{"formula": "orthorhombic potassium niobium oxide", "case": "Se substitutional on Nb (SeNb), 1 of 6 replaced", "xc": "DFT-LDA", "remark": "doubtful: it includes the strain energy of another functional's geometry", "ΔE_sub [eV]": 10.40}
{"formula": "Na2SnBr4", "sg": "Cmmm", "case": "In substitutional on Sn (InSn), 1 of 4 replaced", "xc": "HSE06 hybrid DFT", "ΔE_sub [eV]": 0.30}
{"formula": "TaMoSiC3", "sg": "P3m1", "case": "B substitutional on C (BC) (next to 3 Mo and 1 Ta), 1 of 12 replaced", "xc": "DFT (PBEsol)", "ΔE_sub [eV]": 0.54}
{"formula": "In4AlPAs4", "sg": "I-4m2", "case": "Zn substituting for In (next to 2 As and 2 P), 1 in 12", "xc": "vdW-DF2", "remark": "doubtful: it includes the strain energy of another functional's geometry", "ΔE_sub [eV]": 0.30}
{"formula": "Cd4Hg2Se5Te", "sg": "P3m1", "case": "Ga substitutional on Hg (GaHg) (site 2 of 2), 1 of 6 replaced", "xc": "DFT-LDA", "remark": "doubtful: it includes the strain energy of another functional's geometry", "ΔE_sub [eV]": -0.24}
{"formula": "ilmenite-type zinc metasilicate", "sg": "#148", "case": "B replacing Zn, 1 in 8", "xc": "DFT (PBEsol)", "ΔE_sub [eV]": 1.95}
{"formula": "LaNb2Al4", "sg": "I4/mmm", "case": "Ta substitutional on Nb (TaNb), 1 of 8 replaced", "xc": "HSE06 hybrid DFT", "ΔE_sub [eV]": 0.17}
{"formula": "NbPtSi", "sg": "Pnma", "case": "Ta substitutional on Nb (TaNb), 1 of 8 replaced", "xc": "WC", "remark": "doubtful: it includes the strain energy of another functional's geometry", "ΔE_sub [eV]": 0.26}
{"formula": "A15 Ta3Au", "case": "Ti substitutional on Au (TiAu), 1 of 8 replaced", "xc": "PET-MAD-S 1.6 (machine-learned potential)", "ΔE_sub [eV]": -0.34}
{"formula": "HfWSi2C4", "sg": "P3m1", "case": "Ge substitutional on C (GeC) (next to 4 Si), 1 of 16 replaced", "xc": "HSE06 hybrid DFT", "remark": "doubtful: it includes the strain energy of another functional's geometry", "ΔE_sub [eV]": 2.47}
{"formula": "Co2FeAl", "sg": "Fm-3m", "case": "Ge substitutional on Fe (GeFe), 1 of 8 replaced", "xc": "DFT (PBEsol)", "ΔE_sub [eV]": -0.24}
{"formula": "W2FeB2", "sg": "P4/mbm", "case": "Cu substituting for Fe, 1 in 6", "xc": "DFT (PBEsol)", "ΔE_sub [eV]": 1.09}
{"formula": "Pb3SnS4", "sg": "Amm2", "case": "Br substitutional on S (BrS) (next to 3 Pb and 2 Sn), 1 of 12 replaced", "xc": "HSE06 hybrid DFT", "remark": "doubtful: it includes the strain energy of another functional's geometry", "ΔE_sub [eV]": 0.27}
{"formula": "PdNiIn4", "sg": "Fmmm", "case": "Zn substituting for In, 1 in 16", "xc": "MS-B86bl", "remark": "doubtful: it includes the strain energy of another functional's geometry", "ΔE_sub [eV]": 0.22}
{"formula": "CaAl4", "sg": "I4/mmm", "case": "La substituting for Ca, 1 in 9", "xc": "BEEF-vdW", "ΔE_sub [eV]": -0.87}
{"formula": "Pt2PdZn4", "sg": "I4/mmm", "case": "Li substitutional on Zn (LiZn), 1 of 16 replaced", "xc": "optPBE-vdW", "remark": "doubtful: it includes the strain energy of another functional's geometry", "ΔE_sub [eV]": -0.45}
{"formula": "rock-salt scandium monosulfide", "sg": "#225", "case": "Na replacing Sc, 1 in 16", "xc": "SOGGA", "ΔE_sub [eV]": 0.98}
{"formula": "Sr3Au4Al2", "sg": "C2/m", "case": "Ag substitutional on Au (AgAu) (3-fold site), 1 of 12 replaced", "xc": "DFT (PBEsol)", "ΔE_sub [eV]": 0.95}
{"formula": "Mo3VS3Te5", "sg": "P1", "case": "Ta substitutional on Mo (Ta_Mo) (site 1 of 3), 1 of 6 replaced", "xc": "r2SCAN+SOC", "remark": "doubtful: it includes the strain energy of another functional's geometry", "ΔE_sub [eV]": -0.78}
{"formula": "cesium silver bismuth chloride double perovskite", "case": "K substitutional on Ag (KAg), 1 of 4 replaced", "xc": "DFT (PBEsol)", "remark": "doubtful", "ΔE_sub [eV]": -2.75}
{"formula": "MoSi2-type Ti2Pd", "case": "Ag substitutional on Ti (AgTi), 1 of 18 replaced", "xc": "MACE-MPA-0 (machine-learned potential)", "ΔE_sub [eV]": 0.97}
{"formula": "Hf2Zr2WC5", "sg": "R3m", "case": "Mo substitutional on Hf (MoHf) (site 2 of 2), 1 of 6 replaced", "xc": "mBEEF", "remark": "doubtful: it includes the strain energy of another functional's geometry", "ΔE_sub [eV]": 2.32}
{"formula": "pentaniobium trisilicide (Nb5Si3)", "sg": "Fmmm", "case": "Sb substitutional on Si (SbSi) (site 3 of 3), 1 of 12 replaced", "xc": "PET-OMAD-S (machine-learned potential)", "ΔE_sub [eV]": 2.30}
{"formula": "Ti2NbZn3", "sg": "P4/mmm", "case": "vanadium substitutional on Ti, 1 of 8 replaced", "xc": "r2SCAN meta-GGA", "ΔE_sub [eV]": -0.26}
{"formula": "CuZnP2O7", "sg": "C2", "case": "N substituting for O (site 1 of 4), 1 in 28", "xc": "HSE06 hybrid DFT", "remark": "doubtful: it includes the strain energy of another functional's geometry", "ΔE_sub [eV]": 4.69}
{"formula": "Cd6HgSe7", "sg": "R3m", "case": "Mg substituting for Cd (site 4 of 6), 1 in 18", "xc": "r2SCAN+SOC", "remark": "doubtful: it includes the strain energy of another functional's geometry", "ΔE_sub [eV]": -1.39}
{"formula": "Y4ZnSe3", "sg": "I4/mmm", "case": "Cl substitutional on Se (ClSe) (site 1 of 2), 1 of 12 replaced", "xc": "MACE-MPA-0 (machine-learned potential)", "ΔE_sub [eV]": 0.77}
{"formula": "Y3Sc5N8", "sg": "Cm", "case": "S substitutional on N (SN) (site 4 of 8), 1 of 16 replaced", "xc": "DFT-LDA", "remark": "doubtful: it includes the strain energy of another functional's geometry", "ΔE_sub [eV]": 1.00}
{"formula": "Ti3HfCN3", "sg": "Pm-3m", "case": "Sn substitutional on Hf (SnHf), 1 of 4 replaced", "xc": "DFT (PBEsol)", "ΔE_sub [eV]": 6.32}
{"formula": "FeSi-type PtAl", "case": "Cr substitutional on Pt (CrPt), 1 of 32 replaced", "xc": "HSE06 hybrid DFT", "remark": "doubtful", "ΔE_sub [eV]": 1.89}
{"formula": "Sc4BiTe2Se", "sg": "P2/m", "case": "I substituting for Se, 1 in 4", "xc": "rMS-RPBEl", "remark": "doubtful: it includes the strain energy of another functional's geometry", "ΔE_sub [eV]": 2.24}
{"formula": "MgHgO2", "sg": "R-3m", "case": "In substitutional on Mg (InMg), 1 of 13 replaced", "xc": "DFT (PBEsol)", "remark": "doubtful", "ΔE_sub [eV]": 2.59}